HSE run on hexagonal YGaO3 in P63cm finished: theoretical maximum gap around the Fermi energy = 4.753 eV, theoretical E_gap (HOMO-LUMO) = 4.753 eV